{"compound": "SrKSb", "space_group": "P4/nmm", "method": "LAK", "ΔE_f [eV per atom]": -0.84}
{"compound": "BaCdO2", "space_group": "P4/mmm", "method": "OFR2", "ΔE_f [eV per atom]": -1.72}
{"compound": "In4NPAs2", "space_group": "P3m1", "method": "HSE", "remark": "doubtful: it includes the strain energy of another functional's geometry", "ΔE_f [eV per atom]": -0.08}
{"compound": "Cu3AgO4", "space_group": "Cmmm", "method": "GGA-PBEsol", "ΔE_f [eV per atom]": -0.47}
{"compound": "Pt7Nb2", "space_group": "C2/m", "method": "r²SCAN", "ΔE_f [eV per atom]": -0.38}
{"compound": "In2Ni12CrV", "space_group": "I4/mmm", "method": "GGA-PBEsol", "ΔE_f [eV per atom]": -0.14}
{"compound": "In3S4", "space_group": "C2/m", "method": "r2SCAN+D4", "ΔE_f [eV per atom]": -0.75}
{"compound": "CoAgRu", "space_group": "P3m1", "method": "DFT-LDA", "remark": "doubtful: it includes the strain energy of another functional's geometry", "ΔE_f [eV per atom]": 0.35}
{"compound": "Cu7Al", "space_group": "I4/mmm", "method": "HSE", "ΔE_f [eV per atom]": -0.09}
{"compound": "Mg4SeSTe2", "space_group": "P1", "method": "HSE", "ΔE_f [eV per atom]": -1.22}
{"compound": "Al5Cu2Ag2Co", "space_group": "Cm", "method": "r²SCAN", "ΔE_f [eV per atom]": -0.15}
{"compound": "AuYSi", "space_group": "P6_3/mmc", "method": "GGA-PBEsol", "ΔE_f [eV per atom]": -0.90}
{"compound": "W2ZrS5Te", "space_group": "Cm", "method": "PET-MAD-S 1.6+D3(BJ) (machine-learned potential)", "ΔE_f [eV per atom]": -1.07}
{"compound": "C8H4Sb2", "space_group": "P2_1/c", "method": "r2SCAN+D4", "remark": "doubtful: it includes the strain energy of another functional's geometry", "ΔE_f [eV per atom]": 0.46}
{"compound": "ZrCo2Si2", "space_group": "I4/mmm", "method": "MS1", "ΔE_f [eV per atom]": -0.75}
{"compound": "Sn3Cl4Br2", "space_group": "P-3m1", "method": "SCAN+rVV10", "ΔE_f [eV per atom]": -1.03}